When MgNa2S4Sn (space group I-4) (on the lattice of MgNa2SnSe4) is calculated with DFT-LDA, the mean electron mass is 0.29 m_e.
We ran GGA-PBEsol on SrCaHf2O6 (space group Pmn21) and found that its mean electron mass is 0.77 m_e.
When AlCsS2 (space group C2/c) (on the lattice of CsAlSe2) is calculated with PBEsol+D3(BJ), the mean electron mass is 0.33 m_e.
When F2TeZr (space group Pmmn) is calculated with r²SCAN, the mean electron mass is 0.70 m_e.
When Bi2O6SrTi (space group R3) is calculated with BEEF-vdW, the mean electron mass is 1.94 m_e.
We ran GGA-PBEsol on Cu2ZnZrS4 (space group Pmn21) (remark: doubtful) and found that its mean electron mass is 1.20 m_e.
We ran optPBE-vdW on lithium indium oxide (LiInO2) (space group R-3m) and found that its mean electron mass is 0.32 m_e.
When C5H12Te4 (space group I-4) is calculated with SCAN, the mean electron mass is 0.99 m_e.
When K2NaLaF6 (space group I4/m) (+1.5% biaxial strain in the (001) plane, other dimensions held) is calculated with HSE, the mean electron mass is 0.57 m_e.
When GaInO3 (space group P2/m) is calculated with GAM, the mean electron mass is 0.23 m_e.
We ran r²SCAN on strontium aluminum niobate (Sr2AlNbO6) (space group Fm-3m) (+3% biaxial strain in the (001) plane) and found that its mean electron mass is 1.02 m_e.
We ran r²SCAN on Lu2NiO4 (space group Fmmm) (remark: doubtful) and found that its mean electron mass is 0.38 m_e.
When ordered Sn0.75Ge0.25O2 (space group Pmmm) (-0.5% biaxial strain in the (010) plane) is calculated with r²SCAN, the mean electron mass is 0.22 m_e.
When AgO2Sc (space group P63/mmc) is calculated with r²SCAN-L, the mean electron mass is 0.60 m_e.
When osmium tetroxide (OsO4) (space group I-42m) (at 2 GPa) is calculated with MVS, the mean electron mass is 1.82 m_e.
We ran GFN1-xTB (tight binding) on SnGeSi4N8 (space group I-4) and found that its mean electron mass is 1.09 m_e.